Simulation summary

tetragonal LaAsO4 (lanthanum arsenate) (I4_1/amd, tetragonal) / DD-r2SCANH with spin-orbit coupling / difference between the lowest direct and fundamental band gaps (E_dir − E_g) in DD-r2SCANH 0.05 eV
monoclinic AgMgAlTe3 (Cm, monoclinic) / DD-r2SCANH with spin-orbit coupling / difference between the lowest direct and fundamental band gaps (E_dir − E_g) in DD-r2SCANH 0.00 eV
tetragonal NaAlTe2 (I4/mcm, tetragonal) / DD-r2SCANH with spin-orbit coupling / difference between the lowest direct and fundamental band gaps (E_dir − E_g) in DD-r2SCANH 0.11 eV
orthorhombic KSrNb2O6F (Immm, orthorhombic) / DD-r2SCANH with spin-orbit coupling / difference between the lowest direct and fundamental band gaps (E_dir − E_g) in DD-r2SCANH 0.77 eV
trigonal AlSiCN (P3m1, trigonal) / DD-r2SCANH / difference between the lowest direct and fundamental band gaps (E_dir − E_g) in DD-r2SCANH 0.99 eV
orthorhombic SrGe2O5 (Cmce, orthorhombic) / DD-r2SCANH with spin-orbit coupling / difference between the lowest direct and fundamental band gaps (E_dir − E_g) in DD-r2SCANH 0.00 eV
tetragonal AgZnInSe3 (I-42d, tetragonal) / DD-r2SCANH with spin-orbit coupling / difference between the lowest direct and fundamental band gaps (E_dir − E_g) in DD-r2SCANH 0.00 eV
tetragonal Mg2SnSiAs4 (I-4, tetragonal) / DD-r2SCANH with spin-orbit coupling / difference between the lowest direct and fundamental band gaps (E_dir − E_g) in DD-r2SCANH 0.00 eV
orthorhombic Ti2Sn3O10 (Cmm2, orthorhombic) / DD-r2SCANH with spin-orbit coupling / difference between the lowest direct and fundamental band gaps (E_dir − E_g) in DD-r2SCANH 0.00 eV
trigonal CaAs2O6 (P-31m, trigonal) / DD-r2SCANH with spin-orbit coupling / difference between the lowest direct and fundamental band gaps (E_dir − E_g) in DD-r2SCANH 0.29 eV
tetragonal Zn5In2S8 (I-4m2, tetragonal) / DD-r2SCANH with spin-orbit coupling / difference between the lowest direct and fundamental band gaps (E_dir − E_g) in DD-r2SCANH 0.00 eV
orthorhombic YMoN3 (Pna2_1, orthorhombic) / DD-r2SCANH with spin-orbit coupling / difference between the lowest direct and fundamental band gaps (E_dir − E_g) in DD-r2SCANH 0.09 eV
trigonal Na2Sn4O9 (P-3c1, trigonal) / DD-r2SCANH with spin-orbit coupling / difference between the lowest direct and fundamental band gaps (E_dir − E_g) in DD-r2SCANH 0.02 eV
orthorhombic Ti3GeO8 (Cmmm, orthorhombic) / DD-r2SCANH with spin-orbit coupling / difference between the lowest direct and fundamental band gaps (E_dir − E_g) in DD-r2SCANH 0.00 eV
rhombohedral Ba3Tm4O9 (R3, rhombohedral) / DD-r2SCANH (remark: 4f levels left out) / difference between the lowest direct and fundamental band gaps (E_dir − E_g) in DD-r2SCANH 0.00 eV